{"compound": "Ag4Cu2Y3", "space_group": "C2/m, monoclinic", "method": "r2SCAN meta-GGA", "lightness (L*)": 85, "CIELAB a*": -2, "b* (CIELAB color)": 22, "C* value in CIELAB color space": 22}
{"compound": "YRhAs", "space_group": "Pnma", "method": "r2SCAN meta-GGA", "lightness (L*)": 72, "CIELAB a*": -2, "b* (CIELAB color)": 1, "C* value in CIELAB color space": 2}
{"compound": "CrV2W", "space_group": "P4/mmm, tetragonal", "method": "r2SCAN meta-GGA", "lightness (L*)": 81, "CIELAB a*": -1, "b* (CIELAB color)": 0.00, "C* value in CIELAB color space": 1}
{"compound": "Ga4Ru5Sc", "space_group": "P4/mmm, tetragonal", "method": "r2SCAN meta-GGA", "lightness (L*)": 68, "CIELAB a*": -3, "b* (CIELAB color)": -6, "C* value in CIELAB color space": 6}
{"compound": "V5Ru4Ir", "space_group": "P4/mmm", "method": "r2SCAN meta-GGA", "lightness (L*)": 82, "CIELAB a*": 1, "b* (CIELAB color)": -1, "C* value in CIELAB color space": 1}
{"compound": "SrIn2", "space_group": "P63/mmc", "method": "r2SCAN meta-GGA", "lightness (L*)": 86, "CIELAB a*": 1, "b* (CIELAB color)": 4, "C* value in CIELAB color space": 4}
{"compound": "LaRuP2", "space_group": "P21/m", "method": "r2SCAN meta-GGA", "lightness (L*)": 73, "CIELAB a*": 0.00, "b* (CIELAB color)": 6, "C* value in CIELAB color space": 6}
{"compound": "As2Sc3", "space_group": "Pnma, orthorhombic", "method": "r2SCAN meta-GGA", "lightness (L*)": 64, "CIELAB a*": -2, "b* (CIELAB color)": -7, "C* value in CIELAB color space": 7}
{"compound": "In2MgSn2", "space_group": "P4/mbm, tetragonal", "method": "r2SCAN meta-GGA", "lightness (L*)": 91, "CIELAB a*": 0.00, "b* (CIELAB color)": -1, "C* value in CIELAB color space": 1}
{"compound": "Ga3Zn2", "space_group": "C2/m, monoclinic", "method": "r2SCAN meta-GGA", "lightness (L*)": 95, "CIELAB a*": 0.00, "b* (CIELAB color)": -1, "C* value in CIELAB color space": 1}
{"compound": "IrNiScZn", "space_group": "Pmmm, orthorhombic", "method": "r2SCAN meta-GGA", "lightness (L*)": 84, "CIELAB a*": -2, "b* (CIELAB color)": 11, "C* value in CIELAB color space": 11}
{"compound": "BNi6Sr2", "space_group": "Fm-3m, cubic", "method": "r2SCAN meta-GGA", "lightness (L*)": 75, "CIELAB a*": -4, "b* (CIELAB color)": -3, "C* value in CIELAB color space": 5}
{"compound": "Ba2Rh2Zn3", "space_group": "C2/m, monoclinic", "method": "r2SCAN meta-GGA", "lightness (L*)": 78, "CIELAB a*": 0.00, "b* (CIELAB color)": 3, "C* value in CIELAB color space": 3}
{"compound": "antiperovskite InMn3N", "method": "r2SCAN meta-GGA", "lightness (L*)": 71, "CIELAB a*": 2, "b* (CIELAB color)": 0.00, "C* value in CIELAB color space": 2}
{"compound": "NbVW6", "space_group": "P4/mmm, tetragonal", "method": "r2SCAN meta-GGA", "lightness (L*)": 79, "CIELAB a*": 2, "b* (CIELAB color)": 2, "C* value in CIELAB color space": 3}
{"compound": "Mg2PdSn2", "space_group": "C2/m, monoclinic", "method": "r2SCAN meta-GGA", "lightness (L*)": 80, "CIELAB a*": 0.00, "b* (CIELAB color)": 0.00, "C* value in CIELAB color space": 0.00}